Computed values

| crystal | symmetry | system | theory | remark | result |
|---|---|---|---|---|---|
| MnCo5Al4 | No. 123 | neutral cobalt vacancy (V(Co)) (site 1 of 3), 40-atom host supercell | vdW-DF2 | - | density of electronic states g(E) within roughly 0.4 eV on either side of the Fermi level 0.573 states/eV per atom; spin polarization near the Fermi level 36.31 %; total spin magnetic moment of the cell 18.33 μ_B; largest on-site spin moment 2.788 μ_B |
| Rh4CuZn3 | No. 139 | - | r2SCAN meta-GGA | - | density of electronic states g(E) within roughly 0.4 eV on either side of the Fermi level 1.017 states/eV per atom |
| Ti4O5 | I4/m | Pb substituting for Ti, 1 in 16 | r2SCAN meta-GGA | - | density of electronic states g(E) within roughly 0.4 eV on either side of the Fermi level 0.450 states/eV per atom |
| Hf3TiBi2P2 | No. 156 | germanium incorporated on the bismuth sublattice (Ge(Bi)) (next to 6 Hf), sublattice concentration 1/8 | GGA-PBEsol | - | density of electronic states g(E) within roughly 0.4 eV on either side of the Fermi level 0.431 states/eV per atom |
| In6Al7 | R-3m | - | r2SCAN meta-GGA | - | density of electronic states g(E) within roughly 0.4 eV on either side of the Fermi level 0.390 states/eV per atom |
| HfTi3Ge4 | No. 47 | neutral titanium vacancy (V(Ti)) (next to 8 Ge and 4 Ti), 32-atom host supercell | r2SCAN meta-GGA | - | density of electronic states g(E) within roughly 0.4 eV on either side of the Fermi level 0.535 states/eV per atom |
| CaPd6Cu6 | No. 12 | neutral copper vacancy (V(Cu)) (site 1 of 2), 26-atom host supercell | SG4 | doubtful: the average over energy may be far from the value at the Fermi level itself, and can even change the other way | density of electronic states g(E) within roughly 0.4 eV on either side of the Fermi level 0.499 states/eV per atom |
| Mn3Ge | I4/mmm | neutral Mn-on-Ge antisite, 32-atom cell | BLYP | - | density of electronic states g(E) within roughly 0.4 eV on either side of the Fermi level 0.831 states/eV per atom; spin polarization near the Fermi level -26.93 %; total spin magnetic moment of the cell 7.911 μ_B; largest on-site spin moment 2.556 μ_B |